Simulation summary

An O vacancy (charge +1; the missing O was bonded to 2 In and 2 Zn; nearest metals Zn at 1.9 Å, In at 2.0 Å, In at 2.1 Å, Zn at 2.3 Å and Zn at 3.1 Å) in amorphous In-Zn-O with In:Zn = 1:1 was studied in LAK on r2SCAN geometries (remark: not checked against measurements; a learned potential made the glass; it may ionize in a larger cell; this form is never the stable one in HSE06), where its standard deviation of the whole ESR pattern from In, Ga and H hyperfine splittings equals 116.3 mT, its standard deviation of the whole ESR pattern from In, Ga and H hyperfine splittings (without the nucleus that adds most) equals 37.3 mT and its participation ratio of the spin (as a share of a cell of about 160 atoms) equals 0.098.
the gas-phase dissociation AsMe2(SMe) → AsMe2 + SMe was studied in r2SCAN-D4//ωB97X-D3(BJ) (remark: not checked against measurements), where its bond dissociation energy at 0 K equals 2.51 eV.
A F substitutional on O (F_O) in alpha-quartz SiO2 (M_tot = 0 μ_B at q = +1, M_tot = 1 μ_B at q = 0) was studied in DD-r2SCAN (remark: one charge is never the lowest (negative U); from an extrapolated curve; such values missed their lab check), where its relaxation energy (charge 0, from the geometry of charge +1) equals 4.26 eV.
Within r2SCAN on r2SCAN+rVV10 geometries, a surface O atom (bonded to H and 2 Hf, and to Zr of the adsorbate; 2.2 Å below the adsorbate-free surface's top heavy atom) beside intact adsorbed ZrCl4 on amorphous HfO2 with 6.7 OH groups/nm² (coverage = 0.84/nm2) (remark: one small patch, and a learned potential made the glass; a bond of the surface opens) is found to have a Bader charge of O (ground state) of -1.33 e and a Bader charge of O (with the core hole, counting its charge) of -0.92 e.
gaseous TaCl4(acac)⁻ (doublet, anion of: (acetylacetonato)tetrachlorotantalum) was studied in ωB97X-D3(BJ), where its shortest Ta-Cl distance (center to ligand) equals 2.377 Å, its longest Ta-Cl distance (center to ligand) equals 2.404 Å, its Ta-O distance (center to ligand) equals 1.951 Å, its smallest Cl-Ta-Cl angle equals 91 degrees, its largest Cl-Ta-Cl angle equals 178 degrees and its smallest Cl-Ta-O angle equals 89 degrees.
the acid–base equilibrium [Pt(H2O)4]²⁺ ⇌ H⁺ + [Pt(OH)(H2O)3]⁺ in aqueous medium was studied in r2SCAN-D4/SMD//B3LYP-D4 with no outer waters and a literature proton hydration energy (remark: the same calculation in ωB97M-V/SMD missed its lab check; the method's mean absolute error on like measurements is 4.0 log units), where its pKa at 25 °C equals -3.0.
the loss of one H atom from adsorbed AlH2 to the Al/Ni-terminated NiAl(110) surface, leaving AlH* and H* was studied in rev-vdW-DF2 (remark: this method puts whole depositions too far uphill), where its reaction energy (each species adsorbed separately) equals -0.11 eV.
Within LDA on r2SCAN+rVV10 geometries, Si in place of Al at the 180° domain wall on (21-30) in wurtzite AlN (an IDB* with a kink every 2½ cells, whose step moves those kinks, at +2% biaxial strain across the polar axis, charge +1, one defect per 82 Å² of wall) (remark: not checked against measurements; uncorrected for its images' field, which can attract the wall) is found to have a binding energy to the wall (positive if they attract) of 0.080 eV and a size of its energy difference between the two domains of 0.001 eV.
PH* → H* + P* on Rh(111) was studied in rev-vdW-DF2 (remark: not checked against measurements), where its reaction energy (each species adsorbed separately) equals -0.59 eV.
Within DFT-HSE06, a F substitutional on O (F_O) in monoclinic ZrO2 (global-minimum configuration found for each charge state) (remark: the supercell may bias an open shell's anisotropy; not checked against measurements) is found to have a lowest principal value of the elastic dipole (positive if it expands the crystal) (charge 0) of 0.4 eV, a middle principal value of the elastic dipole (positive if it expands the crystal) (charge 0) of 1.8 eV and a highest principal value of the elastic dipole (positive if it expands the crystal) (charge 0) of 4.2 eV.
Within LAK on r2SCAN geometries, an O atom (bonded to 2 In, 1 Ga and 1 Zn at 1.94 to 2.23 Å) in amorphous InGaZnO4 (cooled at 270 K/ps) (defect-free, quenched sample 3) (remark: such values missed their lab check; a learned potential made the glass) is found to have a quadrupole coupling C_Q of ¹⁷O of 3.39 MHz.
Within optB88-vdW//rev-vdW-DF2, CH3C(CH)CC(CH)CH3/Ru(10-11) (remark: the same calculation in rev-vdW-DF2 missed its lab check) is found to have a formation energy (against CH4(g) and H2(g)) of 4.60 eV.
Diffusion of interstitial F in orthorhombic Ni2 Si1 (Pnma, orthorhombic) (fastest direction: [010]) was studied in PBEsol + harmonic transition-state theory on rescaled r2SCAN geometries and vibrations (remark: not checked against measurements; most of the impurity would be trapped at vacancies, so a measured diffusivity would be lower), where its log10 of the diffusivity in m²/s (100 °C) equals -11.6, its log10 of the diffusivity in m²/s (400 °C) equals -9.5, its log10 of the diffusivity in m²/s (800 °C) equals -8.6, its activation energy of diffusion (Arrhenius slope at 400 °C) equals 0.34 eV and its log10 of the diffusion prefactor D0 in m²/s (400 °C) equals -7.0.
Within r2SCAN ΔSCF, a Ga atom (with a share of the trapped electrons; neighbours O at 1.92, 1.93 and 2.01 Å; nearest metal Zn at 2.44 Å; 1.61 Å from the defect) at an O vacancy (charge 0; the missing O was bonded to 1 Ga and 3 Zn; nearest metals Zn at 1.4 Å, Ga at 1.6 Å, Zn at 2.0 Å, Zn at 2.0 Å and Ga at 3.1 Å) in amorphous In-Ga-Zn oxide (In:Ga:Zn = 1:3:2) (remark: not checked against measurements; a learned potential made the glass) is found to have a core-level Ga 2p binding-energy shift (relative to its element's mean in the defect-free film) of -0.20 eV.
Mg-doped wurtzite ZnO with Mg on 66.7% of cation sites (film orientation (0001), -3% biaxial strain, Mg32Zn16O48 simulation cell, one quasi-random structure) was studied in r2SCAN+rVV10 (remark: not checked against measurements), where its static permittivity perpendicular to c (at fixed strain) equals 5.97 and its static permittivity along c (at fixed strain) equals 6.62.
Within DFT-HSE06, diffusion of interstitial Br in alpha-Al2O3 (R-3c, rhombohedral) (path: the lowest for long-range travel, charge +1) (remark: a rival form or path lies close; not checked against measurements) is found to have a lowest principal value of the saddle's elastic dipole less the ground state's orientation average (positive if it expands the crystal) of -20.5 eV, a middle principal value of the saddle's elastic dipole less the ground state's orientation average (positive if it expands the crystal) of -3.3 eV and a highest principal value of the saddle's elastic dipole less the ground state's orientation average (positive if it expands the crystal) of 17.5 eV.
a freestanding (100)-oriented HfO2 thin film 6 cation layers thick, cut from the ferroelectric orthorhombic Pca2_1 phase (polar axis c, 1×2 cell, bare, doped with 1 Ti for Hf per 51 Å² cell, dopants in the second cation layer) was studied in r2SCAN+rVV10 (remark: not checked against measurements), where its solution energy (taking up rutile TiO2 and giving off monoclinic HfO2) equals 0.002 eV per Ti and its change on doping in the vacuum-level step (face near the dopants minus far face) equals -0.01 eV.
Within ωB97X-D3(BJ), gaseous SnMe3(OSiH3)⁻ (doublet, anion of: trimethyl(siloxo)tin) (remark: the ion is at best metastable) is found to have a highest Hirshfeld spin population on one methyl ligand of 0.21 and a Hirshfeld spin population on the siloxo ligand of 0.21.
An ordered monolayer of the sulfonic acid C8H18O3S (R-SO3H → RSO3* + ½ H2, R = octyl) on clean molybdenum (110) surface (3.58 molecules/nm², 1 per cell) was studied in rev-vdW-DF2, where its number of gauche bonds in the tails equals 0 per cell, its mean number of bonds to the surface equals 3 per molecule and its mean bond length from the molecule's O to the surface's Mo equals 2.26 Å.
the reaction TiCpCl3(g) + 3 AlH3(N(CH3)3)(g) → TiAl(s) + AlCp(g) + AlCl3(g) + 3 N(CH3)3(g) + 9/2 H2(g) was studied in RPBE//rev-vdW-DF2 (remark: this method missed its lab check, putting depositions too far uphill), where its electronic reaction energy equals 0.82 eV, its reaction free energy with each gas at 1 bar (200 °C) equals -2.69 eV, its reaction free energy with each gas at 1 bar (300 °C) equals -3.37 eV and its reaction free energy with each gas at 1 bar (400 °C) equals -4.04 eV.
CH3F bound to the silicon-terminated (10-11) face of hexagonal-phase MoSi2 was studied in detailed balance with unit sticking on optB88-vdW//rev-vdW-DF2 (remark: the same calculation in rev-vdW-DF2 missed its lab check on binding energies), where its log10 of the desorption rate constant in s⁻¹ (200 °C) equals 11.5, its log10 of the desorption rate constant in s⁻¹ (300 °C) equals 11.8 and its log10 of the desorption rate constant in s⁻¹ (400 °C) equals 12.0.
Within HSE06-D3(BJ)//r2SCAN+rVV10, the ligand transfer F* + SiCl(CH3)3 → Cl* + SiF(CH3)3, which hands Cl to a top Zn atom (originally bonded to 4 F and 1 O) on fluorinated wurtzite ZnO(10-10), with 11.9 F per nm² (1.34 nm² cell) (remark: r2SCAN+rVV10 missed its lab check on barriers; the surface is metastable, as it has a lower form) is found to have an activation barrier (from the adsorbed state) of 0.71 eV, a transition-state energy (relative to the separated reactants) of 0.05 eV, a reverse barrier (from the adsorbed products) of 1.12 eV and an overall barrier (largest rise from any state to a later one, desorption included) of 0.71 eV.
A Ga atom (bonded to 5 O; to 4 O without the defect; 3.27 Å from the defect) at an O vacancy (charge +2; the missing O was bonded to 2 In, 1 Ga and 1 Zn; nearest metals In at 2.1 Å, In at 2.3 Å, Ga at 2.4 Å, Zn at 2.9 Å and Ga at 3.3 Å) in amorphous In-Ga-Zn-O (In:Ga:Zn = 3:1:2) was studied in LAK on r2SCAN geometries (remark: such values missed their lab check; a learned potential made the glass; includes a lasting rearrangement of the glass; the sign means little, as η is near 1), where its quadrupole coupling C_Q of ⁷¹Ga equals -23.5 MHz.
gaseous PEt⁺ (cation of: ethylphosphorus) was studied in ωB97M-V//ωB97X-D3(BJ), where its ground-state spin multiplicity equals 2.